Calculated properties

| compound | system | functional | remark | energy of the transition state relative to the neutral passivated site alone and HCl in the gas [eV] |
|---|---|---|---|---|
| a Ga dangling bond (backed by three N) near the interface of SiO2 on the polar faces of GaN | 0.7 Å into the GaN from interface 1, the Ga face, (0001), of GaN against SiO2, total charge 0, reaction: among the atoms of Ga-H + HCl, a step that breaks Ga-H and O-H and forms Ga-Cl and H-H | RPBE | one path at one site in one model; a more direct path may be much lower; not checked against measurements | 0.84 |